Computed values

Formula  System  Theory  Remark  Bader charge on Hf in the ground state [e]  Bader charge on Hf in the core-hole state, including the charge of the hole [e]
hydroxylated (-111) surface of monoclinic HfO₂ with 2.3 terminal and 2.3 bridging OH groups per nm²  surface Hf atom (bonded to 6 O, and to Br of the adsorbate; 1.7 Å below the adsorbate-free surface's top heavy atom; one of 2 alike) beside the adsorbed product of the step O-H* + HfBr4 → O-HfBr3* + HBr, surface coverage 0.76 nm⁻²  r²SCAN on r²SCAN+rVV10 geometries  the product may have lower forms  2.59  2.70